Simulation summary

At the PBEsol level, rock salt AlN with Ca on 12.5% of the cation sites and Ge on 12.5% of the cation sites (stress-free, one quasi-random Al36Ca6Ge6N48 cell) (remark: the same calculation in r2SCAN+rVV10 missed its lab check) shows an energy relative to the wurtzite phase of 304.9 meV per formula unit.

According to r²SCAN+rVV10, cubic rocksalt (B1) Ga₀.₇₅Sc₀.₂₅N with 12.5% indium substitution on the cation sublattice (zero external stress, random alloy modelled by one Ga₃₀Sc₁₂In₆N₄₈ SQS) (remark: this method missed its lab check) has an energy relative to the wurtzite phase of 437.4 meV per formula unit.